First-principles data

With r²SCAN molecular dynamics, we obtain for the recoil ejection of Ti from the surface of initially bare TiN(100), then modified (added O: 22.4 per nm²) (kick along the outward normal to the Ti atom, which has 5 Ti-O bonds to the surface and lies 2.15 Å below the highest atom, 0.71 nm² cell at 0 K, one trajectory after a recoil of 14.77 eV) a Ti rise (t = 68 fs) of 3.52 angstrom, a Ti rise (t = 87.58 fs) of 4.06 angstrom, a Ti rise (t = 108.37 fs) of 4.54 angstrom and a Ti rise (t = 130.83 fs) of 5.03 angstrom.